Simulation summary

Rh2YSi2 (space group I4/mmm, no. 139) (orientation-averaged, single crystal, diffuse surface scattering (p = 0)) was studied in r2SCAN + a Boltzmann size-effect model (remark: not checked against measurements; its bulk resistivity comes from a calculation that missed its lab check), where its 295 K resistivity of a 5 nm-thick film equals 38.8 uOhm cm, its 295 K resistivity of a 10 nm-thick film equals 30.1 uOhm cm, its 295 K resistivity of a 20 nm-thick film equals 25.4 uOhm cm and its 295 K resistivity of a 50 nm-thick film equals 22.6 uOhm cm.

Within r2SCAN + a Boltzmann size-effect model, Pt2MgCa2 (space group Immm, no. 71) (monocrystalline with (100) top facet, current flow in the plane of that facet and normal to [010], zero surface specularity) (remark: not checked against measurements; its bulk resistivity comes from a calculation that missed its lab check) is found to have a 295 K resistivity of a 5 nm-thick film of 22.1 uOhm cm, a 295 K resistivity of a 10 nm-thick film of 17.9 uOhm cm and a 295 K resistivity of a 20 nm-thick film of 15.3 uOhm cm.

Within r2SCAN + a Boltzmann size-effect model, gallium (Ga) (space group Cmcm, no. 63) (single-crystalline, (010) top surface, I ∥ [100], specularity parameter p = 0 at all surfaces) (remark: the lattice has imaginary phonons at 295 K in one or more functionals) is found to have a 295 K resistivity of a 5 nm-thick film of 17.7 uOhm cm, a 295 K resistivity of a 10 nm-thick film of 15.0 uOhm cm and a 295 K resistivity of a 20 nm-thick film of 13.6 uOhm cm.

Au5Sr (space group P6/mmm, no. 191) (orientation-averaged, single crystal, diffuse surface scattering (p = 0)) was studied in r2SCAN + spin-orbit coupling + a Boltzmann size-effect model (remark: not checked against measurements; its bulk resistivity comes from a calculation that missed its lab check), where its 295 K resistivity of a 5 nm-thick film equals 40.5 uOhm cm, its 295 K resistivity of a 10 nm-thick film equals 31.9 uOhm cm, its 295 K resistivity of a 20 nm-thick film equals 27.4 uOhm cm and its 295 K resistivity of a 50 nm-thick film equals 24.8 uOhm cm.